Computed values

| compound | case | theory | remark | midgap formation energy [eV] | lowest-formation-energy charge state at midgap [e] |
|---|---|---|---|---|---|
| 3C-silicon carbide | Ge_C, Δμ_i = 0 for all elements, relative to the elemental phases | r2SCAN with HSE06 band edges | not converged with the cell's size; not checked against measurements | 4.65 | 0.00 |
| alpha-arsenic telluride | Cᵢ, Δμ_i = 0 for all elements, relative to the elemental phases | rev-vdW-DF2 with HSE06 band edges | a lower state may be missing; not checked against measurements | 3.42 | 2 |